With DFT (PBEsol), we obtain for the band of the symmetric C-H stretch of CH2 bonded to C and O (one mode per cell) at the reacting site after the step O-H* + SiMe3(OEt) → O-SiMe2(OEt)* + CH4 on α-cristobalite SiO2(101) with 4.9 single silanols per nm² (1.6 nm² cell) (remark: such values missed their lab check in r2SCAN+rVV10; the product may have lower forms) a harmonic wavenumber of 2923 cm⁻¹.
Calculations on Rh_Hf in monoclinic HfO₂ (charge 0, spin 1/2, about C1 symmetry, nucleus: O with 3 Hf at 2.08 to 2.13 Å, 2.67 Å from the atom with the most spin) with DD-PBE0 on HSE06 geometries yield a ¹⁷O A_iso of -19.0 MHz, a ¹⁷O dipolar hyperfine coupling T (A∥ = a_iso + 2T) of -10.7 MHz, a ¹⁷O quadrupolar coupling constant C_Q of 0.99 MHz and a spin density integrated over the atom's Voronoi cell of 0.064 electrons.
Calculations on Fe on Si's site in zinc-blende SiGe (F-43m) (an ordered alloy, charge 0, spin 2, about C3v symmetry, nucleus: Si with 4 Ge at 2.38 to 2.41 Å, 3.96 Å from the atom with the most spin, mean of 6 alike) with DD-PBE0 on HSE06 geometries (remark: the isotropic part lacks core polarization) yield an isotropic HFCC of ²⁹Si of -5.55 MHz and an A_dip(²⁹Si) (A∥ = A_iso + 2A_dip) of -1.08 MHz.
Calculations on the elementary step RuF₅* → RuF₄* + F* on RuSi(110) (CsCl structure, Ru/Si termination) precovered with 10.3 H nm⁻² (periodic surface cell of 0.97 square nanometres) with harmonic transition-state theory on RPBE//rev-vdW-DF2 (remark: the layer rearranges into a higher form than its reference, and a lower one may exist; it may split as it lands; the barrier may be far too high, as the path may not begin at the reactant's lowest pose; the barrier may be far too high, as the top wasn't joined to the reactant; no saddle, as the path falls straight to the products; may be too fast, as any rise to the separated fragments isn't counted) yield a log10 of the forward rate constant in s⁻¹ at 200 °C of 4.1, a log10 of the forward rate constant in s⁻¹ at 300 °C of 5.4 and a log10 of the forward rate constant in s⁻¹ at 400 °C of 6.3.
With r²SCAN ΔSCF on r²SCAN+rVV10 geometries, we obtain for a C atom (bonded to 3 H and N; one of 4 alike) of intact adsorbed Hf(NEtMe)4 on uncovered (111) face of iridium (surface concentration Γ = 0.63 nm⁻²) (remark: its lab check passed, but had no case like this) a C 1s core-level binding energy relative to E_F (calibrated against one experimental peak) of 284.53 eV.
With DFT (LDA), we obtain for a SrTiO₃/SrZrO₃ superlattice (perovskite structure, (110) orientation) (stress-free P21 phase, 1 cation planes alternating with 3, pseudocubic frame with a ≤ b) (remark: not checked against measurements; the cell is polar, so this may be a frozen ferroelectric's response; omits the quantum motion that keeps real SrTiO3 non-polar) an ionic polarization calculated from formal charges of 7.4 μC/cm².
With r²SCAN+rVV10, we obtain for the band of the antisymmetric N-H stretch of weakly hydrogen-bonded NH2 bonded to Hf and Si (one mode per cell) at the reacting site after the step N-H* + HfCl4 → N-HfCl3* + HCl on β-Si₃N₄(0001) with NH₂ and NH coverages of 6.0 and 6.0 nm⁻² (slab model with a cell area of 1.5 nm²) (remark: such values missed their lab check in r2SCAN+rVV10; the product may have lower forms) a harmonic wavenumber of 3559 cm⁻¹ and a vibrational wavenumber in the harmonic approximation with hydrogen exchanged for deuterium of 2623 cm⁻¹.
Calculations on the adsorbed product of the step O-H* + SiH(NMe2)3 → O-SiH(NMe2)2* + HNMe2 on Ge(100)-(2×1), with one OH and one H on each dimer, and every OH on the same side of the row (coverage 0.78 per nm²) with r²SCAN on r²SCAN+rVV10 geometries (remark: the product may have lower forms) yield a vacuum-level shift upon adsorption (vs. the adsorbate-free surface) of -0.39 eV.
With DFT (r2SCAN), we obtain for a freestanding 1.86 nm thick membrane with (0001) surface orientation, made of hexagonal Ti (P6₃/mmc, no. 194) (8-atomic-layer-thick film) (remark: magnetic here, unlike the bulk, perhaps spuriously; functionals differ widely on its moments) a Fermi-level DOS per atom of 0.813 states/(eV atom).
With hybrid DFT (HSE06), we obtain for N_O defect near the interface between amorphous Al₂O₃ and the amorphous InGaZn₄O₇ beneath it (6.4 Å deep in the a-InGaZn₄O₇ layer measured from interface 1, bonded to 1 Ga, 1 In and 2 Zn) (remark: one site in one model) a net spin moment of the cell at charge +2 of 1 μB, a N–O bond length, the shortest bond of the N atom, in charge state +2 of 1.357 Å, an IAO partial charge on N (charge state +2) of -0.35 e and a highest Hirshfeld atomic spin density, on N, q = +2 of 0.65 μB.
With DD-PBE0 on HSE06 geometries, we obtain for the C_O-Cl_O complex in monoclinic Ga₂O₃ (charge 0, spin 1/2, on the O site with 3 Ga at a mean 1.91 Å and the O site with 4 Ga at a mean 2.01 Å, about Cs symmetry, nucleus: Cl with 3 Ga at 2.21 to 2.49 Å, part of the defect, 2.92 Å from the atom with the most spin) (remark: this charge is never the stable one; the isotropic part lacks core polarization) a Fermi contact term for ³⁵Cl of 1.54 MHz and a b(³⁵Cl) (with A∥ = a + 2b) of 2.38 MHz.
Calculations on the reactant complex of the gas-phase ligand exchange PtH3F3 + BH3 → PtH4F2 + BH2F (triplet) with ωB97X-D3(BJ) yield a net Hirshfeld charge on the first reactant moiety of -0.18 e and an α minus β electron population on the first reactant's atoms of 1.10.